Simulation summary

We ran PET-MAD-S 1.6+D3(BJ) (machine-learned potential) on In3Al2GaN6 (Cm) and found that its bulk modulus is 172 GPa.

When Cd2MgZn3O6 (P1) is calculated with MACE-MPA-0 (machine-learned potential), the bulk modulus is 105 GPa.

When TaNbN2 (Pmm2) is calculated with PBE, the bulk modulus is 327 GPa.

We ran PBEsol on TiMoAl4 (C2/m) and found that its bulk modulus is 133 GPa.

We ran MACE-MPA-0 (machine-learned potential) on YScTa2O8 (P2) and found that its bulk modulus is 145 GPa.

When Ta5NbAs2P4 (Cm) is calculated with MACE-MPA-0 (machine-learned potential), the bulk modulus is 207 GPa.

We ran MACE-MPA-0 (machine-learned potential) on Pt3Se4Te2 (C2/m) and found that its bulk modulus is 47 GPa.

We ran PBE on Ag2CuSn (Pmmn) and found that its bulk modulus is 85 GPa.